First-principles data

Within DFT-PBEsol, ordered HfCuGe0.5Si0.5Bi in P-4m2 is found to have a density of states within about 0.4 eV of the Fermi level of 0.293 states/eV per atom. Within DFT (r2SCAN), Sc substituting for Cu in L12 AuCu3 in Pm-3m (1 in 24) is found to have a density of states within about 0.4 eV of the Fermi level of 0.302 states/eV per atom. A Cd atom occupying a Mn lattice site (site 1 of 2) in Ti-Mn compound Ti3Mn2 in P4/mmm (1 in 16) was studied in DFT (r2SCAN) (remark: doubtful: the cells may be in different spin or electronic states, so their differences needn't come from the stated change), where its density of states within about 0.4 eV of the Fermi level equals 1.000 states/eV per atom, its spin polarisation near the Fermi level equals -33.27 % and its net spin moment of the cell equals 13.68 μB. A Co atom occupying a Cu lattice site in Mo-Cu-Al compound MoCuAl4 in P4/mmm (1 in 4) was studied in WC, where its density of states within about 0.4 eV of the Fermi level equals 0.554 states/eV per atom. Within DFT-PBEsol, a neutral Rh antisite on the B site in hexagonal rhodium monoboride (32-atom cell) is found to have a density of states within about 0.4 eV of the Fermi level of 0.335 states/eV per atom. Within DFT (r2SCAN), the neutral Li interstitial in AmCl3 (americium(III) chloride) in P6_3/m (24-atom cell) (remark: doubtful: the cells may be in different spin or electronic states, so their differences needn't come from the stated change) is found to have a density of states within about 0.4 eV of the Fermi level of 0.475 states/eV per atom. Within DFT (r2SCAN), the Nb-Mo-Ru-Ag compound Nb2MoRu4Ag in P4/mmm is found to have a density of states within about 0.4 eV of the Fermi level of 0.771 states/eV per atom. A neutral O interstitial in AsP in P3m1 (36-atom cell) was studied in DFT (LDA), where its density of states within about 0.4 eV of the Fermi level equals 0.192 states/eV per atom. barium niobium iron oxide (Ba3NbFe2O9) in P-3m1 was studied in DFT (r2SCAN), where its density of states within about 0.4 eV of the Fermi level equals 0.143 states/eV per atom, its spin polarisation near the Fermi level equals 48.00 % and its largest spin moment on one atom equals 3.758 μB. Within DFT (LDA), Hf2Ti2Te3S3Se2 in P1 is found to have a density of states within about 0.4 eV of the Fermi level of 0.348 states/eV per atom. Within DFT (r2SCAN), a Cu atom occupying a Cr lattice site in Cr-Pt-In compound CrPt6In in P4/mmm (1 in 4) is found to have a density of states within about 0.4 eV of the Fermi level of 0.865 states/eV per atom, a spin polarisation near the Fermi level of 25.76 % and a largest spin moment on one atom of 3.094 μB. Within HSE12, a S atom occupying a Te lattice site (site 3 of 3) in HfZr2Se3Te3 in P3m1 (1 in 12) is found to have a density of states within about 0.4 eV of the Fermi level of 0.091 states/eV per atom.